DFT results

formula	space group	case	theory	remark	result	measured
Be2Nb	P6/mmm	-	HISS	-	elastic-constant Debye temperature T_D 785.5 K	-
Co2AgSi2	P4/mbm	-	MACE-MPA-0 (machine-learned potential)	-	elastic stiffness c44 44.00 GPa; Poisson's ratio (Hill) 0.360; longitudinal sound velocity v_l (polycrystalline) 5.981 km s⁻¹; speed of sound (shear waves, polycrystal) 2.793 km s⁻¹; elastic-constant Debye temperature T_D 405.7 K	-
MgZn3F8	Immm	-	HSE	doubtful: it includes the strain energy of another functional's geometry	E_f -2.8 eV per atom	-
AgPdAl2	Fm-3m	-	GGA-PBEsol	-	room-temperature resistivity 8 μΩ·cm	-
ScMo5	C2/m	-0.75% biaxial strain in the (001) plane	r2SCAN+SOC	-	average volume per atom 16 A^3/atom	-
Li5PO	P4/mmm	-	GGA-PBEsol	-	conduction-band effective mass 0.47 m₀	-
Mg2SSe	P-4m2	-	r²SCAN	-	lowest zone-center optical phonon frequency (negative if imaginary) 108.7 1/cm; mean phonon thermal conductivity κ_ph at a temperature of 300 K 20.83 W/(m K); phonon thermal conductivity perpendicular to the c-axis at 300 K 22.36 W/(m K); κ_L along the c axis at 300 K 17.77 W/(m K); mean κ_lat of the monoisotopic crystal at T = 300 K 22.32 W/(m K)	-
Hf2InN	P6_3/mmc	-	r2SCAN+rVV10	-	N(E) within ~0.2 eV of E_F 0.339 states/eV per atom	-
Li2Ag2TiS4	I-42m	-	SG4	-	orientationally averaged electronic relative permittivity ε_r,∞ 5.596; n_avg (long-wavelength limit, mean over directions) 2.366	-
SrSnZnSb2	Cmc2_1	-	vdW-DF3-opt2	-	N(E) within ~0.2 eV of E_F 0.158 states/eV per atom	-
Ir2RhPt	I-4m2	-	LDA	-	N(E) within ~0.2 eV of E_F 1.041 states/eV per atom; mean Fermi velocity ⟨v_F⟩ 4.805 10⁵ m/s	-
CaAcGaO4	I4mm	-	MACE-MPA-0 (machine-learned potential)	-	E_f -2.8 eV per atom	-
CsRbAu2F8	Imm2	-	HSE	-	calculated lowest direct band-gap energy E_dir 5.010 eV	-
tetragonal scheelite BiVO4	I4_1/a	-	GGA-PBEsol	-	bulk modulus B 138 GPa	BiVO4 (C2/c): bulk modulus = 150 GPa
CTe2	Pa-3	-	DD-r2SCANH	-	calculated lowest direct band-gap energy E_dir 2.817 eV	-
NbWSSe3	P3m1	-	PBEsol+DMFT	-	maximum dynamically screened moment of a d shell in the paramagnetic state 0.248 μB; largest instantaneous d-shell magnetic moment 1.700 μB; quasiparticle mass enhancement 1.145	-
Sb2SiO5	Cmc21	-	HSE	doubtful: it relaxed to a cell whose proportions differ from the given one's by over 8%	average volume per atom 14 A^3/atom	-
Zn4S3Se	R3m	-	GGA-PBEsol	-	average volume per atom 20 A^3/atom	-
Ti6ZnSn2	P-62m	-	HSE12s	-	calculated bandgap 0.0 eV	-
Hf2ZrTi3N6	C2/m	+1.6% uniaxial strain along [100]	GGA-PBEsol	-	average volume per atom 11 A^3/atom	-
YScCS	P-6m2	-	HSE	without LO-TO splitting	highest Γ-point phonon frequency 599 1/cm	-
K2PbBr4	C2/m	-	HSE	-	mass density 3.850 g/cc; mean nearest-neighbour distance 3.129 Å; cell length a 15.07 Å; b 4.384 Å; cell length c 9.287 Å; angle β between the conventional lattice vectors a and c 121.8 deg	-
TaMoN	P4/nmm	-	r2SCAN+SOC	-	E_f -0.9 eV per atom	-
TiRhPtIn	I-4m2	-	GGA-PBEsol	-	elastic stiffness c13 160.1 GPa; elastic stiffness c33 311.4 GPa; elastic stiffness c44 87.05 GPa; polarization-averaged intraband plasma energy 2.369 eV; free-carrier plasma energy in the c direction 3.293 eV; product of resistivity and electron mean free path, averaged over directions 32.28 10⁻¹⁶ Ω m²	-
dolomite CaMgC2O6	R-3	+0.5% uniaxial strain along [0001]	DD-RSH-CAM	-	calculated lowest direct band-gap energy E_dir 10.68 eV	-
VSeBr	P21/m	at 4 GPa	HISS	-	calculated bandgap 1.1 eV	-
LaPd2Al	R-3m	-	r²SCAN	-	lowest zone-center optical phonon frequency (negative if imaginary) 87.30 1/cm	-
InAl3PSb3	R3m	-2% uniaxial strain along [11-20]	r2SCAN+D3(BJ)	-	calculated bandgap 0.6 eV	-
BeCd4Se3Te2	Imm2	at 1 GPa	PET-OMat-S (machine-learned potential)	-	lowest zone-center optical phonon frequency (negative if imaginary) 26.55 1/cm	-
Cd2Hg4Se3S3	P1	-	GGA-PBEsol	-	bulk modulus B 55 GPa	-
RuCu2	I4/mmm	-	r²SCAN	-	phonon-limited basal-plane resistivity at 300 K 15.28 μΩ·cm; c-axis electron-phonon resistivity at 300 K 43.26 μΩ·cm; total EPC strength λ 1.065; average distance an electron travels between collisions at 300 K 5.154 nm	-
CaAlSi	I41md	-	vdW-DF-cx	-	N(E) within ~0.2 eV of E_F 0.359 states/eV per atom	-